Calculated properties

Formula; Symmetry; System; Method; Remark; ⁷³Ge Fermi contact hyperfine interaction [MHz]; ⁷³Ge dipolar hyperfine constant T (A∥ = a_iso + 2T) [MHz]
diamond-cubic Ge; Fd-3m; C on Ge's site next to S on Ge's site, at the measured lattice, charge +1, spin 1/2, about C3v symmetry, nucleus: Ge with 1 C at 2.00 Å and 3 Ge at 2.46 to 2.50 Å, 2.0 Å from the atom with the most spin, mean of 3 alike; PBEsol on HSE06 geometries; the isotropic part lacks core polarization; 5.15; -0.07